Computed values

* B-Nb2O5 (C2/c), gap: own, wavelength: 589, thickness: 500: r2SCAN with independent particles and r2SCANh's gap spread in the absorption edge across light polarizations 0.24 eV, α at λ = 589 nm 0.00 per μm, maximum theoretical power conversion efficiency (PCE) of a solar absorber layer 500 nm thick 0.0 %, ion-clamped dielectric constant within the independent-particle approximation (IPA) 5.37, V_d 20.5